Calculated properties

Formula  Symmetry  Functional  Reflectivity for light of wavelength 450 nm [%]  Reflectivity for light of wavelength 550 nm [%]  Reflectivity for light of wavelength 633 nm [%]  Reflectivity for light of wavelength 650 nm [%]
Zr2Pd3Cu4  C2/m  r2SCAN meta-GGA  53  50  50  50